Simulation summary

PBE predicts that InTlCs2F6 in Fm-3m (remark: doubtful: it includes the strain energy of another functional's geometry) has an energy of mixing from CsTlF3 and CsInF3 in the Fm-3m structure of -156.8 meV/atom.